Calculated properties

thermal ALD of HfN on Hf/N-terminated HfN(100) from HfF4, then N2H4, doses: 10 Pa for 2 s then 100 Pa for 10 s, with 5 s purges | a mean-field microkinetic model on r2SCAN+rVV10//rev-vdW-DF2 (worse than guessing on published processes) (remark: this model missed its lab check; the model lacks some of a nitride's states, so a lack of growth may be false; saturation is unsure, as dense layers rebuild the surface; no growth of HfN; that may be false, as this functional puts deposition too far uphill) | net number of Hf atoms deposited per unit area per cycle at 100 °C 0.00 atoms/nm² | net number of N atoms deposited per unit area per cycle at 100 °C 0.00 atoms/nm² | net number of Hf atoms deposited per unit area per cycle at 200 °C 0.00 atoms/nm² | net number of N atoms deposited per unit area per cycle at 200 °C 0.00 atoms/nm² | net number of Hf atoms deposited per unit area per cycle at 300 °C 0.00 atoms/nm² | net number of N atoms deposited per unit area per cycle at 300 °C 0.00 atoms/nm²
HfSi by thermal ALD from HfBr4 (first pulse), SiCl4 (second pulse) and H2 (third pulse) on the Si-terminated HfSi(210) surface (axes b < c < a), doses: 10 Pa for 2 s then 100 Pa for 10 s then 100 Pa for 10 s, with 5 s purges | a mean-field microkinetic model on r2SCAN+rVV10//rev-vdW-DF2 (worse than guessing on published processes) (remark: this model missed its lab check; some by-products' volatility is assumed; no growth of HfSi; that may be false, as this functional puts deposition too far uphill; not yet steady) | net number of Hf atoms deposited per unit area per cycle at 400 °C 0.00 atoms/nm² | net number of Si atoms deposited per unit area per cycle at 400 °C 0.012 atoms/nm²